Calculated properties

With DFT (r2SCAN), we obtain for CaMgAg4 [#12] a real relative permittivity (n² − k²) at 633 nm of -14 and an ε2 at 633 nm of 8.2.
With r2SCAN+U shifted to the HSE06 gap, we obtain for Ca2CeMoO6 [#14] a theoretical onset energy in excess of the band gap Eg of 0.38 eV, a photon energy at which the direct absorption coefficient reaches 10 μm⁻¹ of 1.94 eV, an absorption coefficient at 589 nm from direct transitions of 14 per μm and a η_max of an ideal 0.5 μm thick solar cell (direct transitions only) of 21.3 %.
With r2SCAN+U, we obtain for K2SrNp2O7 [I4/mmm] an electron occupation of the 2p subshell per oxygen atom of 4.8 and a centre of gravity of the occupied O 2p states with respect to the top of the valence band of -3.38 eV.
Calculations on Sc(OH)Br2·5H2O [#2] with r2SCAN+rVV10 yield a main component Vzz of the EFG tensor at Sc of 3.34 ×10²¹ V/m², an asymmetry parameter of the electric field gradient at Sc of 0.36, a magnitude of the Sc quadrupole coupling constant of 17.8 MHz and a max. NQR freq. (Sc) of 3.76 MHz.
Calculations on cubic MgO2 with r2SCAN+SOC yield a spin-orbit-induced spin splitting in the valence band of 0.00 meV, a valence-band spin-splitting constant of 0.00 eV Å, a conduction-band spin splitting of 0.00 meV and a spin-splitting strength α in the conduction band of 0.00 eV Å.
With DFT (r2SCAN), we obtain for SrAl2As2O7 [#155] a mean Bader charge on strontium atoms of 1.72 e, a mean Bader charge on aluminum atoms of 2.56 e, a mean Bader charge on arsenic atoms of 1.77 e and a mean Bader charge on oxygen atoms of -1.49 e.
Calculations on LiGa(BO3)(OH)·H2O [#9] with r2SCAN+rVV10 yield a theoretical bandgap energy of 5.11 eV.
With r2SCAN+rVV10, we obtain for C14H20Co3N22O10 [#2] a me* at 10° from b of 41 m_e.